[r2SCAN+rVV10] Au1 Cl6 Cu2 (C2/c), Au-197 Mossbauer data: gold quadrupole splitting Δ = -0.16 mm/s, V_zz at the Au nucleus = -1.37 ×10²¹ V/m², EFG asymmetry (Au) = 0.67
[r2SCAN+rVV10] C1 La6 P2 (P2₁/c): formation energy per atom = -0.8 eV atom⁻¹
[DFT-r2SCAN] Ge4 Hf3 Ni4 (Immm), neutral Ge vacancy defect, Wyckoff site 4h, x = 0, y = 0.2, z = 0.5, germanium-rich growth: unrelaxed formation energy E_f = 3.41 eV
[r2SCAN+rVV10 with HSE06 band edges] γ-gallium monoselenide, Se vacancy defect, Wyckoff position 3a (0, 0, 0.48) (remark: further charges may be stable): transition level ε(0/-) measured from the VBM = 1.06 eV, transition level ε(0/-) measured down from the CBM = 0.78 eV, transition level ε(-/2-) measured from the VBM = 1.35 eV, transition level ε(-/2-) measured down from the CBM = 0.49 eV